First-principles data

Task: estimate the r2SCAN result for the (131) surface of Nb2WCoB3 (Cmcm).
Answer: γ_surf 3.3 J/m²

Task: estimate the r2SCAN result for the (12-1) surface of CaMnBeP2 (P21/c).
Answer: γ_surf 0.7 J/m²